Calculated properties

A surface Ag atom (bonded to 12 Ag; 2.3 Å below the surface's top heavy atom; one of 16 alike) of bare Ag(111) was studied in PBEsol ΔSCF on r2SCAN+rVV10 geometries, where its Ag 3d5/2 core-level binding energy (CLBE, Fermi-level reference, aligned to one measured peak) equals 368.36 eV and its silver 3d5/2 core-electron binding energy shift (ΔCEBE) from the same level in the substrate equals 0.05 eV.